DFT results

Ba_Al at the 180° domain wall parallel to (11-20) in hexagonal wurtzite AlN, the armchair inversion boundary, charge -1, one defect per 107 Å² of wall, wall moving held flat / HSE06 on r2SCAN+rVV10 geometries (remark: not checked against measurements) / ΔE‡ for motion of the undefected domain wall, same area of wall 2.017 eV